First-principles data

- LaYPtAu [Amm2]: r2SCAN meta-GGA elastic shear modulus 25.9 GPa, elastic modulus 70.8 GPa, Poisson's ratio 0.37, ρ_calc 10.4 g/cm³, modulus of hydrostatic compression 87.5 GPa, universal anisotropy 0.38
- Ba2PtIn [Amm2]: r2SCAN meta-GGA worst-axis ρ0λ 60.8 ×10⁻¹⁶ Ω m²
- Ag6In5Ga [Immm]: r2SCAN meta-GGA calculated band gap Eg 0.0 eV
- FeIr2Cu [R-3m]: r2SCAN meta-GGA (remark: metallic, and in good metals electrons carry most of the heat) ratio of bulk modulus to shear modulus 2.14, speed of sound (longitudinal) 5.06 km s⁻¹, shear sound velocity 2.72 km s⁻¹, average sound velocity 3.03 km s⁻¹, Debye characteristic temperature 381 K, κ_min 1.0 W/(m K)
- TlPaBr6 [C2/m]: r2SCAN+rVV10 density-of-states mass of conduction electrons 33 m0, conduction band effective density of states Nc at room temperature 4.7e+21 cm⁻³, energy separation between the two lowest conduction bands 0.12 eV, effective mass of a hole (m*h) 2.4 m0, hole eff. mass (in-plane) 4.7 m0, hole DOS effective mass 3.7 m0
- Eu5V3O7S6 [Pmmn]: r2SCAN meta-GGA absorption cross section per unit volume of a small sphere in water from 400 to 700 nm 6.5 μm²/μm³, absorption cross section per unit volume of a small sphere in water from 700 to 1350 nm 2.4 μm²/μm³
- TaCo9Al2 [P4/mmm]: r2SCAN meta-GGA CIELAB lightness L* 79, CIELAB a* 4, CIELAB b* (+ yellow, − blue) 1, chroma C* 4
- SrInGa2 [Pnma]: r2SCAN meta-GGA number of 5s electrons per indium atom in filled states 1.1, centroid of the occupied In 5s PDOS (EF = 0) -5.76 eV, number of 5p electrons per indium atom in filled states 2.1, centroid of the occupied In 5p PDOS (EF = 0) -3.07 eV, number of 4s electrons per gallium atom in filled states 1.1, centroid of the occupied Ga 4s PDOS (EF = 0) -6.39 eV
- ScV2Ni9 [P4/mmm]: r2SCAN meta-GGA V NQCC (absolute value) 0.638 MHz, maximum vanadium nuclear quadrupole resonance (NQR) frequency 0.137 MHz
- Cs3Bi2F9 [P321]: r2SCAN meta-GGA ab-plane effective electron mass 3.2 m0, electron effective mass along the c axis 6.6 m0
- TiPd3In [C2/m]: r2SCAN meta-GGA imaginary part of the interband dielectric function at 0.5 eV 54, imaginary part of the interband dielectric function at 0.75 eV 55, imaginary part of the interband dielectric function at 1 eV 36, imaginary part of the interband dielectric function at 1.25 eV 33, imaginary part of the interband dielectric function at 1.5 eV 35, imaginary part of the interband dielectric function at 2 eV 25
- Rb2CePd3F12 [R-3m]: r2SCAN meta-GGA formation energy from the elements -2.4 eV per atom
- Ca2Pt7CuP3 [I-4m2]: r2SCAN meta-GGA average volume per atom 17 Å3/atom
- Sr5V3O12(O2) [P63/m]: r2SCAN meta-GGA spontaneous magnetization 0.036 T
- Sc2AuZn [P4/mmm]: r2SCAN meta-GGA Re(ε) at 633 nm -2.0, Im(ε) at 633 nm 11
- C14H10ClN3Pt [C2/c]: r2SCAN+rVV10 minimum carbon–hydrogen bond distance d_min 1.08 Å, minimum carbon–nitrogen bond distance d_min 1.34 Å, minimum platinum–nitrogen bond distance d_min 1.88 Å, minimum platinum–chlorine bond distance d_min 2.34 Å
- InRhSbO6 [P-31c]: r2SCAN meta-GGA minimum rhodium–oxygen bond distance d_min 1.99 Å, minimum antimony–oxygen bond distance d_min 1.99 Å, minimum indium–oxygen bond distance d_min 2.19 Å
- Sc5AgZn4 [P4/mmm]: r2SCAN meta-GGA plasma frequency ωp 4.08 eV, rms Fermi velocity ⟨v_F²⟩^(1/2) 4.07 ×10⁵ m/s, λ × ρ0 12.7 ×10⁻¹⁶ Ω m², plasma frequency along the direction where it is lowest 3.68 eV, ħω_p (max) 4.27 eV, ρλ along the most favorable axis 11.6 ×10⁻¹⁶ Ω m²
- calcium selenite [P21]: r2SCAN meta-GGA Bader partial charge averaged over Ca sites 1.65 e, Bader partial charge averaged over Se sites 2.06 e, Bader partial charge averaged over O sites -1.24 e
- C6H12O12·2H2O [P-1]: HSE06 hybrid DFT calculated Eg^dir 7.15 eV, calculated band-gap energy (incl. SOC) 6.85 eV
- NaZnScCl6 [P-31c]: r2SCAN+rVV10 minimum zinc–chlorine bond distance d_min 2.46 Å, minimum scandium–chlorine bond distance d_min 2.49 Å, minimum sodium–chlorine bond distance d_min 2.79 Å
- BaPtWO6 [P312]: r2SCAN meta-GGA calculated Eg^dir 2.14 eV, calculated band-gap energy (incl. SOC) 1.86 eV
- CoInSn2Te [P4/mmm]: r2SCAN+rVV10 Bader partial charge averaged over Co sites -0.57 e, Bader partial charge averaged over In sites 0.49 e, Bader partial charge averaged over Sn sites 0.48 e, Bader partial charge averaged over Te sites -0.89 e
- NbRhPt [Cmcm]: r2SCAN meta-GGA reflectivity for light of wavelength 450 nm 54 %, reflectivity for light of wavelength 550 nm 56 %, reflectivity for light of wavelength 633 nm 60 %, reflectivity for light of wavelength 650 nm 60 %